Simulation summary

monoclinic MgZnSn$_{2}$Se$_{3}$Te [Cm, #8] by PBEsol -> volume per atom 26.6 Å³/atom
AlB2-type NbB2 [P6/mmm], +1.2% shear strain between [11-20] and [0001] by PBEsol -> mean density of states in a window of roughly ±0.2 eV centred on E$_{F}$ 0.334 states/eV per atom, avg. Fermi velocity v$_{F}$ 8.325 10⁵ m/s, elastic strain energy 1.003 meV/atom, shear stress 2.907 GPa